First-principles data

rhombohedral YGa(BO3)2 (R-3, No. 148) by r²SCAN → magnetic moment per atom 0.00 μB/atom